Calculated properties

Cs₂AgCuBr₃Cl₃ (space group Fmm2) was studied in LDA (remark: doubtful: it includes the strain energy of another functional's geometry), where its energy of mixing from Cs2AgCuBr6 and Cs2AgCuCl6 in the I4/mmm structure equals 3.825 meV/atom.